Calculated properties

crystal; symmetry; case; theory; result
CaAgBi; P63mc; (10-10) slab, 4.2-Å-thick slab; BEEF-vdW; EA 3.85 eV
AsP; P21/m; two-dimensional crystal, layer count 2; HSE06+D3(BJ); ionization potential (IP) 5.79 eV
K2SrCd2O4; C2/m; (010) slab, 3.7-Å-thick slab; r2SCAN+D3(BJ)-ATM; EA 1.38 eV
Fe2Co2SiGe; Pmn21; -; optB86b-vdW; magnetization M 0.87 μB/atom